Compound  Symmetry  Functional  Computed E_gap [eV]
CaZn2P2  P-3m1  DFT-HSE06  1.52